When the Si_Al + N_i defect complex in cubic Al [Fm$\bar{3}$m, no. 225] (108-site supercell, 3.34 Å apart, sharing 2 host neighbours, N beside 4 Al) is calculated with r2SCAN meta-GGA, the minimum N-Al distance is 1.85 Å.